aluminum nitride (AlN), V_Al, charge 0, spin 3/2, about C3v symmetry, nucleus: N with 4 Al at 1.88 to 1.90 Å, 2.94 Å from the atom with the most spin, mean of 6 alike by r2SCAN on HSE06 geometries → quadrupolar coupling constant CQ for nitrogen-14 0.09 MHz, atomic spin population (Voronoi partitioning) 0.034 electrons